amorphous SiO2 with 4.1×10¹⁴ OH/cm², reaction O-[C5H13O2Si]* + MoF6 → O-MoF5* + [C5H13O2Si]F at a full inhibitor layer of trimethoxy(propyl)silane (bound by Si(nPr)(OMe)3 + H* → SiC5H13O2* + CH4O; 2.8 per nm²), 1.45 nm² of surface per supercell; r2SCAN+rVV10 (remark: not checked against measurements; one patch of a glass that a learned potential made; the slab has a lower form); reaction energy to the adsorbed products, relative to the separated reactants -0.10 eV; overall energy change of reaction from isolated reactants to isolated products 0.22 eV
elementary step RhH(PF3)4* → Rh(PF3)4* + H* on the Si-terminated (011) surface of MnP-type RhSi (axes b < a < c); optB88-vdW//rev-vdW-DF2 (remark: this method puts whole depositions too far uphill); ΔE of reaction with adsorbates at infinite separation -0.87 eV
Si(100)-(2×1), with one NH2 and one H on each dimer, and every NH2 on the same side of the row, reaction NH2* + BuSH → SBu* + NH3 (BuSH = butanethiol), 1.18 nm² cell; optB88-vdW//r2SCAN+rVV10 (remark: not checked against measurements); reaction energy to the adsorbed products, relative to the separated reactants -0.88 eV; overall energy change of reaction from isolated reactants to isolated products -0.55 eV; desorption energy of the gaseous by-product 0.33 eV
the reaction SiCl3CH3* → SiCl2CH3* + Cl* on Ru(0001); RPBE//rev-vdW-DF2 (remark: not checked against measurements); ΔE of reaction with adsorbates at infinite separation -1.75 eV
COH* → CO* + H* on W(110); rev-vdW-DF2 (remark: not checked against measurements); ΔE of reaction with adsorbates at infinite separation -0.69 eV
clean Mo(110), reaction MoO2Cl2 → MoO2Cl2* (between the inhibitors) at a full inhibitor layer of ethanethiol (bound by EtSH → C2H5S* + ½ H2; 5.9 per nm²), 1.54 nm² of surface per supercell; r2SCAN+rVV10 (remark: not checked against measurements; the inhibitors move aside, over an unknown barrier); reaction energy to the adsorbed products, relative to the separated reactants -3.02 eV
dissociation of adsorbed C2H2 into 2 adsorbed CH on Rh(111); RPBE//rev-vdW-DF2 (remark: not checked against measurements); ΔE of reaction with adsorbates at infinite separation -0.40 eV
dissociation step MoO2(HCl)NCl(ad) → MoO2NCl(ad) + HCl(ad) on β-Mo2N(001) with mixed Mo/N termination; rev-vdW-DF2 (remark: this method puts whole depositions too far uphill); ΔE of reaction with adsorbates at infinite separation -0.14 eV